## near-interface C_O in an a-HfO2/a-In2O3 stack, 2.3 Å into the amorphous In2O3 from interface 1
TASK results
remark: one site in one model; shallow levels aren't counted; includes a wider rearrangement of the stack; a lower state of another sort isn't counted
stable defect charge at E_F − E_V = 0, with E_V that of a-In2O3: 6 e
equilibrium defect charge in the n-type limit, E_F = E_C of amorphous In2O3: 4 e